DFT results

According to DFT-PBE, the Pd₂LiBi(110) surface (Fm3̄m) (4.6 Å film) (remark: doubtful: it includes the strain energy of another functional's geometry) has a surface energy of 0.65 J/m².
At the DFT-PBEsol level, a (100)-oriented surface of costibite (CoSbS) (7.2 Å film) shows a surface energy of 1.27 J/m².
According to DFT-PBEsol, the L12 PdAu₃(111) surface (Pm3̄m) (7.0 Å film) has a surface energy of 1.17 J/m².
At the DFT-PBE level, the CaGe(001) surface (Cmcm) (7.9 Å film) (remark: doubtful: it includes the strain energy of another functional's geometry) shows a surface energy of 0.64 J/m².
At the DFT-PBE level, the tetragonal BaFe₂As₂(101) surface (11.2 Å film) (remark: doubtful: it includes the strain energy of another functional's geometry) shows a surface energy of 1.16 J/m².
According to DFT-PBE, the InGa₄P₃As₂(112̄0) surface (R3m) (7.9 Å film) (remark: doubtful: it includes the strain energy of another functional's geometry) has a surface energy of 0.59 J/m².
At the DFT-PBE level, the Mg₃F₂Br₄(100) surface (I4/mmm) (15.7 Å film) shows a surface energy of 0.10 J/m².
According to PBEsol+D3, the ordered Mg₀.₅Zn₀.₅O(112̄0) surface (P3m1) (6.6 Å film) (remark: doubtful: it includes the strain energy of another functional's geometry) has a surface energy of 1.60 J/m².
At the PET-MAD-S 1.6 (machine-learned potential) level, the CuInSe₂(100) surface (Pmn2₁) (8.3 Å film) shows a surface energy of 0.35 J/m².
According to LAK, the ordered AlAs₀.₅P₀.₅(112̄0) surface (P3m1) (5.9 Å film) (remark: doubtful: it includes the strain energy of another functional's geometry) has a surface energy of 0.94 J/m².
According to WC, the cotunnite-type BaH₂(100) surface (16.6 Å film) (remark: doubtful: it includes the strain energy of another functional's geometry) has a surface energy of 0.43 J/m².
According to EAM (force field), the Pd₂Au₃(100) surface (C2/m) (8.1 Å film) has a surface energy of 1.33 J/m².
At the DFT (LDA) level, the HfTaC₂(110) surface (P4/mmm) (6.8 Å film) (remark: doubtful: it includes the strain energy of another functional's geometry) shows a surface energy of 1.96 J/m².
According to DFT-PBE, the PtNiGeSi(100) surface (Pmn2₁) (3.5 Å film) (remark: doubtful: it includes the strain energy of another functional's geometry) has a surface energy of 1.05 J/m².
According to DFT-PBE, the tetragonal WSi₂(100) surface (8.1 Å film) has a surface energy of 2.66 J/m².
According to DFT-r2SCAN, the (001) surface of TaNi3 (Pmmn) (4.5 Å film) has a surface energy of 2.81 J/m².